Simulation summary

r2SCAN on r2SCAN+rVV10 geometries run on Ge(111) slab with every first-layer Ge singly terminated by H, surface Ge atom (bonded to 3 Ge, and to Si of the adsorbate; 0.1 Å above the adsorbate-free surface's top heavy atom) beside the adsorbed product of the step Ge-H* + SiMe3(NMe2) → Ge-SiMe3* + HNMe2, coverage 0.80 × 10¹⁴ cm⁻² (remark: the product may have lower forms) finished: ground-state QTAIM charge of Ge = -0.18 e, Ge Bader charge (core-hole state, incl. hole charge) = -0.61 e
DFT-r2SCAN run on Mo₂N (I4₁/amd), migration of the Ge interstitial finished: q_Bader(Ge) at the transition state = -0.34 e, magnetic moment of Ge at the transition state = 0 Bohr magnetons, defect relaxation volume in the saddle-point configuration = 22.1 Å³, d_min(Ge-Mo) at the TS = 2.23 angstrom, d_min(Ge-N) at the TS = 2.78 angstrom
DFT-r2SCAN run on an extra Ge atom in amorphous W64B20N16, relaxed from the largest voids, mean over sites (remark: a learned potential made the glass) finished: q_Bader(Ge) at the lowest-barrier saddle point = -0.26 e, V_Bader(Ge) at the lowest-barrier saddle point = 15.4 Å³, Ge magnetic moment at the saddle point of the easiest hop = 0 Bohr magnetons, distance from Ge to its nearest atom at the easiest hop's saddle = 2.26 angstrom
DFT-r2SCAN run on Ge interstitial in a-La₂O₃, charge +4 e, most stable site in each amorphous cell, cell-averaged (remark: a learned potential made the glass) finished: net atomic charge of Ge from Bader analysis = 2.38 e, net spin moment = 0.0 Bohr magnetons
DFT-r2SCAN run on Ta₂C (P3̄m1), point defect Ge_C finished: q_Bader(Ge) = -1.23 e, local magnetic moment on Ge = 0 Bohr magnetons, relaxation volume = 13.5 Å³, d_min(Ge-Ta) = 2.38 angstrom
DFT-r2SCAN run on cubic Y₂O₃, Ge_Y-Ge_Y pair, charge +2, on the Y site with 6 O at 2.25 to 2.33 Å, atom: Ge with 4 O at 1.79 to 1.82 Å, part of the defect finished: Ge Bader charge q (ground state) = 2.40 e
DFT-r2SCAN run on an extra Ge atom in amorphous Ta75Si25, relaxed from the largest voids, mean over sites (remark: a learned potential made the glass) finished: net Bader charge on Ge in the relaxed resting position = -1.05 e, Bader volume of Ge at rest = 17.1 Å³, on-site magnetic moment of germanium in its relaxed configuration = 0 Bohr magnetons, shortest interatomic distance from Ge after relaxation = 2.44 angstrom
DFT-r2SCAN run on substitutional Ge on the Cu site in amorphous Cu₅₀Zr₅₀, averaged over the different sites (remark: a learned potential made the glass) finished: net atomic charge of Ge from Bader analysis = -1.60 e, volume assigned to germanium by Bader partitioning of the charge density = 22.4 Å³, Ge magnetic moment = 0 Bohr magnetons, d_NN of Ge = 2.49 angstrom
DFT-r2SCAN run on MoN (Pnma), Ge migration by the vacancy mechanism, on Mo's site, paired with a vacancy of Mo, axes b < c < a (remark: a structure wasn't relaxed in its final electronic state) finished: net atomic charge of Ge from Bader analysis, lowest-energy state = 1.62 e, magnetic moment of the germanium atom in the minimum-energy configuration = 0 Bohr magnetons, ΔV_rel (ground state) = -2.3 Å³, shortest Ge–N interatomic distance in the most stable configuration = 1.83 angstrom
DFT-r2SCAN run on IrO₂ (P4₂/mnm), Ge diffusion via vacancies, substitutional on the Ir site, paired with V_Ir finished: q_Bader(Ge) at the transition state = 2.55 e, magnetic moment of Ge at the transition state = 0 Bohr magnetons, defect relaxation volume in the saddle-point configuration = 0.3 Å³, d_min(Ge-O) at the TS = 1.84 angstrom
DFT-r2SCAN run on interstitial Ge atom in a-SiO₂ with an OH:Si ratio of 1:6, charge 0 e, most stable site in each amorphous cell, cell-averaged (remark: the glass is a bond-switching model) finished: net atomic charge of Ge from Bader analysis = 1.32 e, net spin moment = 0.0 Bohr magnetons
DFT-r2SCAN run on ZrC (Fm-3m), Ge migration by the interstitial mechanism finished: net atomic charge of Ge from Bader analysis, lowest-energy state = -0.89 e, magnetic moment of the germanium atom in the minimum-energy configuration = 0 Bohr magnetons, ΔV_rel (ground state) = 20.0 Å³, shortest Ge–C interatomic distance in the most stable configuration = 2.12 angstrom, shortest Ge–Zr interatomic distance in the most stable configuration = 2.54 angstrom